Simulation summary

When CsK₂InBr₄ in I4/mmm, tetragonal is calculated with r2SCAN-L (remark: doubtful: the cell and its end members may not have kept one structure), the enthalpy of mixing ΔH_mix from the I4/mmm end members K₃InBr₄ and Cs₃InBr₄ is 19.88 meV/atom.